| Compound | Space group | Theory | Formation enthalpy [eV/atom] | observed |
|---|---|---|---|---|
| MgNaAs | P4/nmm, No. 129 | r2SCANh | -0.81 | - |
| FeF3 | Amm2, No. 38 | r2SCAN+U | -2.59 | FeF3 (R-3c): formation enthalpy = -1042 kJ/mol (298 K) |
| BeSi4As2 | I41/amd, No. 141 | r²SCAN | -0.15 | - |
| MoWTe4 | P-3m1, No. 164 | r2SCAN+D4 | -0.20 | - |